Computed values

Within PBEsol on HSE06 geometries, hafnium-site titanium in monoclinic hafnium dioxide (space group P2<sub>1</sub>/c, no. 14) (charge state -1, total spin 1/2, approximate point group C1) is found to have a net unpaired spin on all hafnium atoms combined of 0.06 electrons, a net unpaired spin on all oxygen atoms combined of 0.11 electrons and a net unpaired spin on all titanium atoms combined of 0.82 electrons.